DFT results

| crystal | case | method | remark | result |
|---|---|---|---|---|
| Mo (110), bare | reaction C4H9S* → C4H9* + S* at a full inhibitor layer of butanethiol (bound by BuSH → C4H9S* + ½ H2; 5.9 per nm²), 1.54 nm² periodic slab model | rev-vdW-DF2//r²SCAN+rVV10 | r2SCAN+rVV10 missed its lab check on layers' densities and losses; the products may lie far above their lowest places | reaction energy (to the adsorbed products) -0.23 eV |
| amorphous MoO3 with 4.1 OH per nm² (a model of molybdenum's native oxide) | reaction O-H* + MoCl5 → O-MoCl4* + HCl at a full inhibitor layer of pyridine (bound by pyridine → C5H4N* + H*; 2.0 per nm²), 1.46 nm² cell | r²SCAN+rVV10 | not checked against measurements; a structure isn't fully relaxed; one patch of a glass that a learned potential made | reaction energy (from the separated reactants to the separated products) -1.23 eV |
| bare Cu(111) | reaction HfCl4 → HfCl3* + Cl* at a full inhibitor layer of pinacolborane (bound by HBpin → BC6H12O2* + ½ H2; 2.7 per nm²), less one molecule per cell,, 1.48 nm² cell | r²SCAN+rVV10 | not checked against measurements; the inhibitors move aside, over an unknown barrier | reaction energy (from the separated reactants to the adsorbed products) -1.99 eV |
| amorphous HfO2 with 6.7 OH per nm² | reaction [C4H9S]* + HfCp(OMe)3 → OMe* + [C4H9S]Hf(C5H5)(OMe)2 (HfCp(OMe)3 = (cyclopentadienyl)trimethoxohafnium) at a full inhibitor layer of butanethiol (bound by BuSH + OH* → C4H9S* + H2O; 3.3 per nm²), less one molecule per cell,, 1.19 nm² cell | ωB97M-V//r²SCAN+rVV10 | not checked against measurements; one patch of a glass that a learned potential made | reaction energy (from the separated reactants to the separated products) 1.37 eV |
| pristine TiN(100) | reaction RuO4 → RuO3* + O* at a full inhibitor layer of 1-octanethiol (bound by OctSH → C8H17S* + ½ H2; 5.6 per nm²), less one molecule per cell,, 1.78 nm² periodic slab model | rev-vdW-DF2//r²SCAN+rVV10 | not checked against measurements; the reference layer relaxed to a lower form | reaction energy (from the separated reactants to the adsorbed products) -4.05 eV |
| disordered RuO2 layer on Ru(0001), with 3.8 OH per nm² (a model of ruthenium's native oxide) | reaction AlMe2(OiPr) → C5H12AlO* + H* (by C-H scission; AlMe2(OiPr) = isopropoxodimethylaluminium), 1.57 nm² cell | RPBE//r²SCAN+rVV10 | not checked against measurements; a structure isn't fully relaxed; its electronic state is in doubt; one patch of a glass that a learned potential made; other bonds change too; the reference surface relaxed to a lower form | reaction energy (from the separated reactants to the adsorbed products) 0.30 eV |
| wurtzite-type CoO(0001) surface with a bridging OH coverage of 5.7 nm⁻² (model of the native oxide of Co) | reaction [C4H9O3P]* + MoO2Cl2 → Cl* + [C4H9O3P]MoO2Cl* at a full inhibitor layer of butylphosphonic acid (bound by BuPO3H2 → PC4H10O3* + H*; 2.8 per nm²), less one molecule per cell,, 1.40 nm² periodic slab model | rev-vdW-DF2//r²SCAN+rVV10 | not checked against measurements; other bonds change too; this method nearly closes the oxide's gap | reaction energy (from the separated reactants to the adsorbed products) -1.40 eV |
| rutile SnO2(110) with 4.7 nm⁻² terminal OH and 4.7 nm⁻² bridging OH | reaction O-H* + MoF6 → O-MoF5* + HF, 1.29 nm² periodic slab model | r²SCAN+rVV10 | not checked against measurements; sensitive to the slab's thickness | reaction energy (from the separated reactants to the separated products, with the surface annealed) -0.35 eV |
| Si0.5Ge0.5(100) with OH on each dimer's Si and H on its Ge, on alternate sides of the row | reaction HfCl4 → HfCl3* + Cl* (opening one of the surface's Si-Si bonds), 1.22 nm² periodic slab model | rev-vdW-DF2//r²SCAN+rVV10 | not checked against measurements; one random arrangement of the alloy | reaction energy (from the separated reactants to the adsorbed products) 1.34 eV |
| NH2-functionalized α-cristobalite SiO2(101) (4.9 groups nm⁻²) | reaction Ru(tmm)(CO)3 → Ru(tmm)(CO)2* + CO (Ru(tmm)(CO)3 = tricarbonyl(trimethylenemethane)ruthenium), 1.63 nm² periodic slab model | optB88-vdW//r²SCAN+rVV10 | not checked against measurements; the slab has a lower form; the surface is metastable, as it has a lower form | reaction energy (from the separated reactants to the adsorbed products) 0.14 eV; reaction energy (from the separated reactants to the separated products) 0.31 eV; desorption energy of the gaseous product 0.17 eV |
| distorted cubic TaN(100), bare | reaction Hf(NEtMe)4 → C12H31HfN4* + H* (by C-H scission, on the surface's metal atoms; Hf(NEtMe)4 = tetrakis(ethylmethylamido)hafnium), 1.54 nm² periodic slab model | r²SCAN+rVV10 | not checked against measurements; a structure isn't fully relaxed; the ideal slab's distortion is peculiar to this cell | reaction energy (from the separated reactants to the adsorbed products, with the surface annealed) -4.72 eV |
| Si(110), with one H on each top Si atom | reaction Si-H* + HfCl4 → Si-Cl* + HfHCl3, 1.25 nm² cell | r²SCAN+rVV10 | not checked against measurements | reaction energy (from the separated reactants to the adsorbed products) 0.74 eV; reaction energy (from the separated reactants to the separated products) 1.21 eV; desorption energy of the gaseous product 0.47 eV |